Simulation summary

| Compound | Space group | System | Method | Remark | r2SCAN N2(g) dissociative chemisorption barrier [eV] | r2SCAN activation energy for dissociation of adsorbed N2 [eV] | Transition-state (TS) energy for N2 splitting at the r2SCAN level [eV] | r²SCAN co-adsorption energy of adjacent N2 fragments [eV] |
|---|---|---|---|---|---|---|---|---|
| CaPd4Si2 | P42/mnm | (211) surface | DFT-r2SCAN | on (211), next to Ca, Pd and Si | 2.05 | 2.32 | 2.048 | 0.18 |